Computed values

Rh at an interstitial site in 4H-silicon carbide (4H polytype, charge +2, spin 1/2, about Cs symmetry, nucleus: Si with 4 C at 1.86 to 1.88 Å, 4.05 Å from the atom with the most spin) was studied in r2SCAN on HSE06 geometries (remark: the isotropic part lacks core polarization), where its Si-29 contact hyperfine constant equals -62.1 MHz and its anisotropic HF interaction constant b for ²⁹Si (defined by A∥ = a + 2b) equals -8.03 MHz. Ni at an interstitial site next to a substitutional Se atom in diamond cubic silicon (charge +1, spin 1/2, about Cs symmetry, nucleus: Si with 4 Si at 2.35 to 2.36 Å, 7.89 Å from the atom with the most spin, mean of 2 alike) was studied in PBEsol on HSE06 geometries (remark: probably depends on the cell's size; the isotropic part lacks core polarization), where its Si-29 contact hyperfine constant equals -9.53 MHz and its anisotropic HF interaction constant b for ²⁹Si (defined by A∥ = a + 2b) equals -0.75 MHz.